Calculations on Ti$_2$Rh$_9$Zn (space group P4/mmm, No. 123) with r2SCAN meta-GGA yield a dip position in the reflection spectrum of 510 nm and a reflectance at the local minimum of the reflection spectrum of 62 %.